1. BaAu2Zn5 [Immm]: r²SCAN average Ba Bader charge 1.28 e, average Au Bader charge -1.04 e, average Zn Bader charge 0.16 e
2. trigonal Pb3Ba9N2 [P-3m1]: r²SCAN D(E_F) 0.22 per eV per atom